Simulation summary

binary-encounter-Bethe (BEB) theory on G0W0 levels//ωB97X-D3(BJ) predicts that gaseous SiH2Br (name: bromosilyl radical) (remark: not checked against measurements) has a total electron-impact ionization cross section at 10 eV of 0.142 Å², a total electron-impact ionization cross section at 12 eV of 0.586 Å², a total electron-impact ionization cross section at 15 eV of 2.01 Å², a total electron-impact ionization cross section at 20 eV of 4.30 Å², a total electron-impact ionization cross section at 30 eV of 7.05 Å² and a total electron-impact ionization cross section at 50 eV of 8.67 Å².
HSE06 gives Li on Ga's site next to Zn on Ga's site in wurtzite GaN [P63mc] (charge -1, spin 1, about Cs symmetry, nucleus: N with 3 Ga at 1.91 to 1.92 Å and 1 Zn at 2.03 Å, 5.32 Å from the atom with the most spin) an isotropic ¹⁴N hyperfine coupling a of 4.72 MHz, an axial ¹⁴N hyperfine coupling b (A∥ = a + 2b) of 2.02 MHz, a quadrupole coupling eQVzz/h of ¹⁴N of -0.43 MHz, a field-gradient asymmetry η of 0.49, a net spin on the atom (in its Voronoi cell) of 0.075 electrons and a net s spin on the atom (in its PAW sphere) of 0.004 electrons.
transition-state theory with Eckart tunneling on PBE0-D3(BJ)//ωB97X-D3(BJ) predicts that the gas-phase abstraction Ni(Me-amd)2 + CH3 → Ni(CH3NC(CH3)NCH2)(Me-amd) + CH4 (Me-amd: N,N'-dimethylacetamidinate) (remark: not checked against measurements) has a log10 of the rate constant in cm³ molecule⁻¹ s⁻¹ (100 °C, high-pressure limit) of -14.2, a log10 of the rate constant in cm³ molecule⁻¹ s⁻¹ (200 °C, high-pressure limit) of -13.9, a log10 of the rate constant in cm³ molecule⁻¹ s⁻¹ (300 °C, high-pressure limit) of -13.7 and a log10 of the rate constant in cm³ molecule⁻¹ s⁻¹ (400 °C, high-pressure limit) of -13.5.
rev-vdW-DF2 gives the reaction SiFN(CH3)2* → SiN(CH3)2* + F* on Si-terminated HfSi(210) (axes b < c < a) a Si-F distance in the transition state (breaking bond) of 2.26 Å, a magnitude of the transition state's imaginary frequency (rigid slab) of 186 cm-1, a net Bader charge on the adsorbate in the transition state of -0.82 e and a zero-point correction to the forward barrier of -0.05 eV.
r2SCAN ΔSCF on r2SCAN+rVV10 geometries gives a C atom (in C2H5; bonded to 2 H and C, and to O of the surface) of reacted ZnEt2 (split into C2H5Zn (on Cu and O) and C2H5O (with O from the slab, with no bond to the surface)) on bare, unpassivated (111) Cu2O (coverage 0.81 × 10¹⁴ cm⁻²) (remark: not checked against measurements; another termination may be more stable; the surface is metastable, as it has a lower form; includes a rearrangement of the slab; other products may be lower) an initial-state part of the C 1s shift (relative to C bonded to 2 H, C and Zn in gaseous ZnEt2) of 2.84 eV.
rev-vdW-DF2 gives the surface step SiH3Cl* → SiH3* + Cl* on the Ni termination of δ-Ni2Si(100) (cell axes b < a < c) covered beforehand with 2.9 PF3 per nm² (lateral cell area: 1.05 nm²) (remark: not checked against measurements; an adsorbed state may be short-lived; it may split as it lands; the layer rearranges into a higher form than its reference, and a lower one may exist) a reaction energy (each species adsorbed separately) of -0.42 eV.
rev-vdW-DF2 predicts that the band of the C-C stretch of CH3 bonded to C (mixed with the rock of CH3 bonded to C; N-C stretch of CH2 bonded to C and N; the lower in wavenumber of 2 such; 3 modes per cell) at the reacting site after the step Ge-H* + Hf(NEtMe)4 → Ge-Hf(NEtMe)3* + HNEtMe on H–Ge(100)(2×1) with one Ge–H bond per dimer atom (A_cell = 1.3 nm²) (remark: not checked against measurements; the product may have lower forms) has an infrared intensity (per cell, field normal to the surface) of 9.6 km/mol.
RPBE//rev-vdW-DF2 predicts that the reaction H2* → 2 H* on Mo(321) precovered with 10.8 O per nm² (1.11 nm² cell) has an activation barrier from the adsorbed reactant of 0.21 eV.
r²SCAN predicts that Si_As at the Al core of the 90° Shockley partial dislocation in AlAs [F-43m] (Burgers vector 1/6⟨112⟩, line along ⟨110⟩, glide plane (111), core structure: glide set, with the double-period reconstruction, one defect per 16.1 Å of line) (remark: this method missed its lab check in Si) has a binding energy to the dislocation (positive if they attract, charge 0) of 0.92 eV.
PBEsol ΔSCF on r2SCAN+rVV10 geometries predicts that a surface Ga atom (bonded to 3 As, and to O of the adsorbate; 0.6 Å below the adsorbate-free surface's top heavy atom) beside intact adsorbed acetylacetone (enol) on bare, unpassivated (110) In0.5Ga0.5As (coverage 0.69 × 10¹⁴ cm⁻²) (remark: its lab check passed, but had no case like this; the alloy is an ordered stand-in; its calibration, in a metal, may not carry over) has a core-level Ga 2p3/2 binding energy (from the vacuum level of the adsorbate-free surface, calibrated to one measured line) of 1121.78 eV.
RPBE//rev-vdW-DF2 predicts that SiH3SiH2 adsorbed on Si-terminated Mo3Si(110) precovered with 3.7 PF3 per nm² (1.35 nm² cell) (remark: the same calculation in rev-vdW-DF2 missed its lab check on clean surfaces; the layer rearranges into a higher form than its reference, and a lower one may exist) has a formation energy (against SiH4(g) and H2(g)) of 0.15 eV.
r2SCAN molecular dynamics predicts that one impact of a neutral 25 eV Ar atom on initially bare W(110), after adding 14.2 F per nm² (incident along the normal, aimed at a point 0.1 Å from the middle of the widest gap between the top atoms, on a line that passes 1.92 Å from F 1.6 Å above the top and 1.74 Å from F 1.2 Å above the top, slab at 0 K, depths below the host's highest atom, negative above it) (remark: one trajectory, not a mean) has a gain in potential energy (at 40.9 fs) of 10.61 eV, a gain in potential energy (at 51.5 fs) of 8.23 eV, a gain in potential energy (at 61.9 fs) of 8.24 eV, a gain in potential energy (at 71.9 fs) of 9.27 eV, a gain in potential energy (at 81.7 fs) of 8.90 eV and a gain in potential energy (at 91.6 fs) of 9.16 eV.
ωB97M-V/SMD//B3LYP-D4 predicts that the aqueous oxidation of the Si-Ge bond of SiH3-GeH3 (a cluster model of SiGe) by H2SO5 (3 further explicit waters, etchant at 1 mol/L, its parts already together, one-step oxidation) (remark: this method missed its lab check) has an electronic energy of the reactant complex relative to the separated reactants of -18.2 kJ/mol, an electronic energy of the transition state relative to the separated reactants (Si-O forms, Ge-O forms, Si-Ge breaks, O-O breaks and 2 H transfers) of 90.0 kJ/mol and an electronic energy of the product complex relative to the separated reactants of -474.2 kJ/mol.
HSE06 ΔSCF on r2SCAN geometries predicts that a Zn atom (neighbours O at 1.97, 1.99, 2.00 and 2.00 Å; nearest metal Zn at 2.75 Å) in a-InZnO (In:Zn = 1:3) (pristine, quenched model 6) (remark: not checked against measurements; a learned potential made the glass) has a core-level Zn 2p binding-energy shift (relative to its element's mean in the defect-free film) of -0.31 eV.
PBEsol on HSE06 geometries predicts that Se on O's site in monoclinic ZrO2 [P21/c] (charge +1, spin 1/2, on the O site with 3 Zr at a mean 2.09 Å, about C1 symmetry, nucleus: Zr with 6 O at 2.03 to 2.25 Å and 1 Se at 2.95 Å, 2.95 Å from the atom with the most spin) (remark: this charge is never the stable one) has a quadrupole coupling eQVzz/h of ⁹¹Zr of -45.2 MHz and a net spin on the atom (in its Voronoi cell) of 0.029 electrons.
HSE06 predicts that the Li_Zn–F_i pair in InGaZnO4 [P2/m] (Ga and Zn ordered in rows, charge -1, spin 1/2, about C1 symmetry, nucleus: Ga with 4 O at 1.82 to 1.87 Å, 1.82 Å from the atom with the most spin) has a quadrupole coupling eQVzz/h of ⁶⁹Ga of -15.1 MHz, a field-gradient asymmetry η of 0.38, a net spin on the atom (in its Voronoi cell) of -0.009 electrons, a net s spin on the atom (in its PAW sphere) of -0.005 electrons, a net p spin on the atom (in its PAW sphere) of -0.008 electrons and a net d spin on the atom (in its PAW sphere) of 0.003 electrons.
CCSD(T)//ωB97X-D3(BJ) predicts that the reaction TeCl(NiPr2)(g) + e⁻ → Te(NiPr2)⁻(g) + Cl(g) (remark: not checked against measurements) has a thermochemical threshold energy at 0 K of 1.17 eV.
PBEsol on r2SCAN geometries predicts that beryllium interstitial migration in WSi2 [I4/mmm] (remark: not checked against measurements; may not be converged with the cell's size) has a solution energy at the highest saddle (against bulk Be) of 5.29 eV.
r2SCAN molecular dynamics gives the recoil ejection of HfF from the surface of amorphous HfO2 with 2 F substituted for each O at 7.5 per nm², from the bare surface (single trajectory, 8.571 eV kick to the whole HfF group along the outward normal (6 Hf-F surface bonds, Hf 1.82 Å below the topmost atom), 1.19 nm² cell at 0 K, fragment taken as the kicked atoms with the ligands they carried, less any lost on the way) (remark: may be off, as the trajectory didn't conserve energy well; a learned potential made the glass) a magnetic moment within the departing fragment's atomic spheres (at 20.04 fs) of 0.00 μB, a magnetic moment within the departing fragment's atomic spheres (at 41.04 fs) of 0.00 μB, a magnetic moment within the departing fragment's atomic spheres (at 69.59 fs) of 0.00 μB, a magnetic moment within the departing fragment's atomic spheres (at 119.34 fs) of 0.00 μB, a magnetic moment within the departing fragment's atomic spheres (at 179.34 fs) of 0.00 μB and a magnetic moment within the departing fragment's atomic spheres (at 248.34 fs) of 0.00 μB.
B3LYP-D4/C-PCM gives the aqueous cleavage of the Si-H bond of Si(CH3)3-H (a cluster model of hydrogen-rich SiC or SiCO) by HF (microsolvated by 3 additional H2O, c(etchant) = 1 mol/L, direct path without an adduct) (remark: this method missed its lab check) a Gibbs energy rise at 25 °C (between the two points that set ωB97M-V's barrier) of 145.8 kJ/mol.
PBEsol on r2SCAN geometries gives the recoil ejection of F from the surface of initially bare cubic TaN(100), then modified (N replaced by 3 F: 2.6 per nm²) (kick along the outward normal to the F atom, which has 1 F-Ta bond to the surface and is outermost, 0.77 nm² cell at 0 K) (remark: not checked against measurements) a frozen-atom removal energy (to take neutral F far away with every atom frozen) of 6.32 eV.
HSE06-D3(BJ)//r2SCAN+rVV10 gives the ligand transfer F* + SiCl2(CH3)2 → Cl* + SiFCl(CH3)2, which hands Cl to a top Sc atom (originally bonded to 6 F) on ScF3(100) at its sixfold site (1.62 nm² cell) (remark: not checked against measurements) an energy of the most strongly bound state found (relative to the separated reactants) of -1.57 eV.
HISS + transition-state theory with a kT/h prefactor gives an interfacial Si dangling bond (C₃ back-bonds) at nitrided SiO2 on polar 4H-SiC (0.7 Å into the 4H-SiC from interface 1, the Si face, (0001), of 4H-SiC against nitrided SiO2, total charge 0, reaction: Si-H + NH3 → Si-NH2 + H2) (remark: one path at one site in one model; an end point may not be fully relaxed; not checked against measurements) a log10 of the zero-point-corrected reverse rate per second (at 125 °C) of 9.7 and a log10 of the zero-point-corrected reverse rate per second (at 400 °C) of 11.3.
LAK on r2SCAN geometries predicts that an O atom (bonded to 1 Ga and 3 Zn; 3.16 Å from the defect) at an O vacancy (charge +2; the missing O was bonded to 1 Ga and 2 Zn; nearest metals Zn at 2.3 Å, Zn at 2.6 Å, Ga at 2.9 Å, Zn at 3.1 Å and Zn at 3.1 Å) in a-GaZnO (Ga:Zn = 1:2) (remark: such values missed their lab check; a learned potential made the glass) has a quadrupole coupling C_Q of ¹⁷O of -3.18 MHz.